Computed values

When the gas-phase reaction Mn(iPr-amd)2 + NH3 → Mn(NH2)(iPr-amd) + HiPr-amd (iPr-amd: N,N'-diisopropylacetamidinato) is calculated with ωB97M(2)//PBE0-D3(BJ) (remark: not checked against measurements), the reaction enthalpy ΔH<sub>r</sub> at T = 298 K is 96.5 kJ mol⁻¹.

When the gas-phase reaction AlH2(iPr-amd) → AlH2(CH3CH(CH3)NC(CH3)NCHCH3) + CH3 (iPr-amd: N,N'-diisopropylacetamidinate) is calculated with r²SCAN-D4//PBE0-D3(BJ) (remark: not checked against measurements; a structure keeps a stray imaginary mode), the reaction enthalpy Δ<sub>r</sub>H at T = 298 K is 282.2 kJ mol⁻¹.

We ran PBE0-D3(BJ) on the gas-phase reaction BiH2(iBu) → BiH + isobutane (remark: not checked against measurements; spin-orbit coupling is treated only roughly) and found that its reaction enthalpy ΔH<sub>r</sub> at T = 298 K is -19.9 kJ mol⁻¹ and its reaction entropy ΔS<sub>r</sub> (298 K, 1 bar) is 124 J/(mol K).

When the gas-phase reaction Hf(MeCp)2(CH3)2 + SiH3NHSiH3 → Hf(N(SiH3)2)(MeCp)2(CH3) + CH4 (second reactant: a molecular model of an imide bridge; surface modeled: silicon nitride) is calculated with ωB97M-V//ωB97X-D3(BJ) (remark: not checked against measurements), the enthalpy change of the reaction at 298 K is -130.2 kJ mol⁻¹, the ΔG<sub>rxn</sub> (100 °C, 1 bar) is -105.0 kJ mol⁻¹, the ΔG<sub>rxn</sub> (200 °C, 1 bar) is -98.2 kJ mol⁻¹, the ΔG<sub>rxn</sub> (300 °C, 1 bar) is -91.2 kJ mol⁻¹ and the ΔG<sub>rxn</sub> (400 °C, 1 bar) is -84.2 kJ mol⁻¹.

When the gas-phase reaction WCl6 + H2 → WHCl5 + HCl is calculated with CCSD(T)//PBE0-D3(BJ) (remark: not checked against measurements), the reaction enthalpy ΔH<sub>r</sub> at T = 298 K is 64.6 kJ mol⁻¹.

We ran ωB97M-V//PBE0-D3(BJ) on the gas-phase reaction Zn(iPr)2 + HF → Zn(iPr)F + C3H8 (remark: not checked against measurements) and found that its reaction enthalpy ΔH<sub>r</sub> at T = 298 K is -125.5 kJ mol⁻¹, its reaction Gibbs energy, Δ<sub>r</sub>G, at T = 298 K and p = 1 bar is -130 kJ mol⁻¹, its reaction Gibbs energy, Δ<sub>r</sub>G, at T = 500 K and p = 1 bar is -134 kJ mol⁻¹ and its reaction Gibbs energy, Δ<sub>r</sub>G, at T = 700 K and p = 1 bar is -137 kJ mol⁻¹.

When the gas-phase reaction Mo(NtBu)2H(NMe2) → Mo(NtBu)2 + HNMe2 is calculated with ωB97M-V//PBE0-D3(BJ) (remark: not checked against measurements; a ground state's spin is unsure), the reaction enthalpy ΔH<sub>r</sub> at T = 298 K is 268.2 kJ mol⁻¹, the reaction Gibbs energy, Δ<sub>r</sub>G, at T = 298 K and p = 1 bar is 214 kJ mol⁻¹, the reaction Gibbs energy, Δ<sub>r</sub>G, at T = 500 K and p = 1 bar is 176 kJ mol⁻¹ and the reaction Gibbs energy, Δ<sub>r</sub>G, at T = 700 K and p = 1 bar is 138 kJ mol⁻¹.

We ran ωB97M(2)//PBE0-D3(BJ) on the gas-phase reaction BH2(NEt2) → BH2(NHEt) + C2H4 (remark: not checked against measurements) and found that its reaction enthalpy ΔH<sub>r</sub> at T = 298 K is 80.8 kJ mol⁻¹.

We ran PW6B95-D3(BJ)//ωB97X-D3(BJ) on the reaction of CoCl<sub>2</sub> with HI to form CoClI and HCl in the gas phase (remark: the same calculation in ωB97M-V missed its lab check on transition metals' reaction enthalpies) and found that its enthalpy change of the reaction at 298 K is -17.2 kJ mol⁻¹.

When the gas-phase reaction Te(OiPr)2 → TeH(OiPr) + Me2CO is calculated with PBE0-D3(BJ) (remark: not checked against measurements), the reaction enthalpy ΔH<sub>r</sub> at T = 298 K is 37.4 kJ mol⁻¹ and the reaction entropy ΔS<sub>r</sub> (298 K, 1 bar) is 198 J/(mol K).

When the gas-phase reaction HfCp2(OiPr)2 → HfCp2H(OiPr) + Me2CO is calculated with PBE0-D3(BJ) (remark: not checked against measurements), the reaction enthalpy ΔH<sub>r</sub> at T = 298 K is 173.9 kJ mol⁻¹ and the reaction entropy ΔS<sub>r</sub> (298 K, 1 bar) is 200 J/(mol K).

When the gas-phase reaction HfBr3 → HfBr2 + Br is calculated with r²SCAN+rVV10//PBE0-D3(BJ) (remark: not checked against measurements), the reaction enthalpy Δ<sub>r</sub>H at T = 298 K is 456.8 kJ mol⁻¹.

We ran PW6B95-D3(BJ)//ωB97X-D3(BJ) on the gas-phase reaction CH3CH2SH + Si(NH2)4 → NH3 + Si(NH2)3(SCH2CH3) (second reactant: a molecular model of an amino group; surface modeled: silicon nitride) (remark: not checked against measurements) and found that its enthalpy change of the reaction at 298 K is 4.5 kJ mol⁻¹.

When the gas-phase reaction Ti(C5Me5)Et3 → Ti(C5Me5)HEt2 + C2H4 is calculated with ωB97M(2)//PBE0-D3(BJ) (remark: not checked against measurements), the reaction enthalpy ΔH<sub>r</sub> at T = 298 K is 98.6 kJ mol⁻¹.

When the gas-phase oxygen transfer Ru(dmbd)(CO)2 + N2O → RuO(dmbd)(CO)2 + N2 (dmbd: 2,3-dimethylbutadiene) is calculated with ωB97M-V//ωB97X-D3(BJ) (remark: this method missed its lab check on transition metals' reaction enthalpies), the enthalpy change of the reaction at 298 K is -92.1 kJ mol⁻¹, the ΔG<sub>rxn</sub> (100 °C, 1 bar) is -93.9 kJ mol⁻¹, the ΔG<sub>rxn</sub> (200 °C, 1 bar) is -94.4 kJ mol⁻¹, the ΔG<sub>rxn</sub> (300 °C, 1 bar) is -95.0 kJ mol⁻¹ and the ΔG<sub>rxn</sub> (400 °C, 1 bar) is -95.6 kJ mol⁻¹.

When the gas-phase ligand-exchange reaction MoO2Br2 + AlCl3 → MoO2BrCl + AlBrCl2 is calculated with r²SCAN-D4//ωB97X-D3(BJ) (remark: not checked against measurements), the enthalpy change of the reaction at 298 K is 6.0 kJ mol⁻¹.